Calculated properties

| Crystal | Symmetry | System | Method | Result |
|---|---|---|---|---|
| AcOPZn | P4/nmm | (100) face, 18.3 Å thick film | HISS | EA 2.29 eV |
| AgTe8V4 | I-4m2 | - | PBEsol | electronic density of states near the Fermi level (within about 0.4 eV) 0.567 states/eV per atom; spin polarisation near the Fermi level 18.99 %; maximum atom-resolved spin moment 1.585 μ_B |
| InN4Sc3 | I4/mmm | - | LAK | computed minimum direct band gap 1.322 eV |
| Bi2CaIn2Sn | Pmc21 | (110) face, 8.6 Å thick film | PBEsol | work function 3.57 eV |